Computed values

With r2SCAN meta-GGA, we obtain for Th2C (P-3m1) a net moment of 0.00 μB/atom.
Calculations on Hg3Ti6N4 (R-3m) with DFT (PBEsol) yield a net moment of 0.00 μB/atom.
With r2SCAN meta-GGA, we obtain for CuSi₂N₃ (Cmc2₁, orthorhombic) a net moment of 0.00 μB/atom.
Calculations on ZrIrSb (F-43m) with HSE06 hybrid DFT yield a net moment of 0.00 μB/atom.
With DFT (PBEsol), we obtain for NiIrSb3 (Pnma) a net moment of 0.00 μB/atom.
With r²SCAN+rVV10, we obtain for GaAsO₃ (P-1, triclinic) a net moment of 0.00 μB/atom.
Calculations on Al₂Nb₃SeI₁₃ (P1, triclinic) with r²SCAN+rVV10 yield a net moment of 0.00 μB/atom.
With r2SCAN meta-GGA, we obtain for Ta₃AsS₃ (P6₃/m, hexagonal) a net moment of 0.00 μB/atom.
With HSE06 hybrid DFT, we obtain for Mg₁₀Ni₅Sc₄O₂₁ (C2/m, monoclinic) a net moment of 0.00 μB/atom.
Calculations on Ag2BiNbO6 (R3) with r2SCAN meta-GGA yield a net moment of 0.00 μB/atom.
With r2SCAN meta-GGA, we obtain for TaIr₃Al₂ (Pmma, orthorhombic) a net moment of 0.00 μB/atom.
Calculations on MgHg2Se3 (Imm2) with r²SCAN+rVV10 yield a net moment of 0.00 μB/atom.
Calculations on Nb₂B₃Sb (Cmmm, orthorhombic) with r2SCAN meta-GGA yield a net moment of 0.00 μB/atom.
Calculations on Ti2CrCo3Sb3 (Imm2) with DFT (PBEsol) yield a net moment of 0.22 μB/atom.
Calculations on In₄HfSe₂S₆ (R3m, rhombohedral) with r²SCAN+rVV10 yield a net moment of 0.00 μB/atom.
With r2SCAN meta-GGA, we obtain for Y4GaN3 (P63/mmc) a net moment of 0.00 μB/atom.
Calculations on Co₂Ge₃SbO₁₂ (P2₁, monoclinic) with r²SCAN+U yield a net moment of 0.00 μB/atom.
Calculations on BaGe₃ (P6₃/mmc, hexagonal) with r²SCAN+rVV10 yield a net moment of 0.00 μB/atom.
With HSE06 hybrid DFT, we obtain for ordered Ga₀.₅Al₁.₅O₃ (P2₁/c, monoclinic) a net moment of 0.00 μB/atom.
Calculations on normal spinel magnesium indium oxide with r2SCAN meta-GGA yield a net moment of 0.00 μB/atom.
Calculations on MgV3Ru4 (Im-3m) with r2SCAN meta-GGA yield a net moment of 0.10 μB/atom.
With r2SCAN meta-GGA, we obtain for Ru₂Si (Pnma, orthorhombic) a net moment of 0.00 μB/atom.
With r²SCAN+U+rVV10, we obtain for alpha-sodium molybdate a net moment of 0.00 μB/atom.
With r2SCAN meta-GGA, we obtain for Zr₂CTe (P6₃/mmc, hexagonal) a net moment of 0.00 μB/atom.